DFT results

Calculations on Ir2Al (Pnma) with DFT-r2SCAN yield a net magnetic moment of 0.00 μB per atom.
With DFT-r2SCAN, we obtain for tetragonal Ac2BiO2 (I4/mmm, No. 139) a net magnetic moment of 0.00 μB per atom.
With r2SCAN+D4, we obtain for δ-gallium(II) selenide (P63mc, No. 186) a net magnetic moment of 0.00 μB per atom.
Calculations on rock-salt neodymium bismuthide with r2SCAN+rVV10 (remark: 4f moments left out) yield a net magnetic moment of 0.00 μB per atom.
Calculations on rhombohedral ScZrMnNi3 (R3m, No. 160) with DFT-r2SCAN yield a net magnetic moment of 0.51 μB per atom.
With HSE06+D3, we obtain for monoclinic (NSF3)15(NSeF3) (Cm, No. 8) a net magnetic moment of 0.00 μB per atom.
Calculations on Pt15AgSi8 (I-4m2) with DFT-r2SCAN yield a net magnetic moment of 0.00 μB per atom.
Calculations on Li2Mn2O3 (R-3m) with r2SCAN+U yield a net magnetic moment of 0.00 μB per atom.